First-principles data

TlGeSbBr<sub>6</sub>(11-20) surface (P312, no. 149), 10.7 Å film / r2SCAN meta-GGA / E<sub>vac</sub> − E<sub>CBM</sub>: 4.00 eV
BaAgBi(100) surface (P4/nmm, no. 129), 5.0 Å film / HISS+SOC / calculated energy gap: 0.17 eV
Mg<sub>4</sub>Sc<sub>5</sub>Al (P4/mmm, no. 123), Sc<sub>Al</sub><sup>0</sup>, 40-atom cell, from the pure elements / MACE-MPA-0 (machine-learned potential) / defect formation enthalpy ΔH<sub>f</sub>: 1.35 eV
Ca<sub>8</sub>As<sub>5</sub>P (I-4, no. 82), Si<sub>As</sub> (site 1 of 2), 1 in 10 / r2SCAN+SOC / electronic DOS in a window of about ±0.4 eV centered on the Fermi energy: 0.480 states/eV per atom
Fe<sub>4</sub>Ni (R-3m, no. 166) / EAM (force field) / lowest zone-center optical phonon frequency (negative if imaginary): 39.18 1/cm
TaW2SnS8, Cl substituting for S (next to 3 W) in a sheet, 1 in 32 / r2SCAN+SOC (remark: doubtful) / WF: 5.92 eV
Sc<sub>4</sub>C<sub>3</sub> (I-43d, no. 220), W<sub>Sc</sub>, 1 in 16 / GGA-PBEsol / reflectivity at 589 nm: 46.76 % / k (589 nm): 2.295 / real refractive index (193 nm): 2.024 / k (193 nm): 2.029
TiNb<sub>3</sub>Co<sub>4</sub>Si<sub>4</sub> (Pm, no. 6) / r2SCAN meta-GGA / electronic DOS in a window of about ±0.4 eV centered on the Fermi energy: 0.516 states/eV per atom / ΔH<sub>mix</sub> relative to NbCoSi (R-3m) and TiCoSi (R-3m): -2.668 meV atom⁻¹
KNaIn<sub>2</sub>I<sub>4</sub> (P2/m, no. 10), In<sub>Na</sub><sup>0</sup>, 32-atom cell, from the pure elements / GGA-PBEsol / defect formation enthalpy ΔH<sub>f</sub>: 1.63 eV
L12 ZrAl3 (Pm-3m), (111) surface, 11.8 Å film / r2SCAN meta-GGA / surface formation energy: 1.13 J/m^2
SrLa<sub>3</sub>Zn<sub>2</sub>(101) surface (P4/mmm, no. 123), 14.5 Å film / GGA-PBEsol / WF: 3.08 eV
Sc<sub>4</sub>Pd<sub>2</sub>NiZn(11-20) surface (R-3m, no. 166), 9.2 Å film / HSE03 (remark: doubtful: it includes the strain energy of another functional's geometry) / surface formation energy: 1.25 J/m^2
TiNiCu<sub>2</sub>, (010)-cut slab, about 8 Å thick (on the ordered crystal's own axes) / GGA-PBEsol / electronic DOS in a window of about ±0.2 eV centered on the Fermi energy: 0.768 states/eV per atom
F3Li2Rb (Immm, #71), (1 0 0) slab, 3.8 Å film / r2SCAN meta-GGA / surface formation energy: 0.46 J/m^2
Ti2TaMoS8 (Imm2) / r2SCAN+D3(BJ)-ATM / electronic DOS in a window of about ±0.4 eV centered on the Fermi energy: 0.362 states/eV per atom
silver aluminium diselenide(101) surface (P4<sub>2</sub>/m, no. 84), 4.3 Å film / GGA-PBEsol / surface formation energy: 0.39 J/m^2